Calculated properties

Calculations on MnSTe (F-43m, #216) with PET-OMat-S (machine-learned potential) yield an E_f of -0.49 eV atom⁻¹.
With BEEF-vdW, we obtain for the gold iron oxide AuFeO2 (R-3m, #166) an E_f of -0.77 eV atom⁻¹.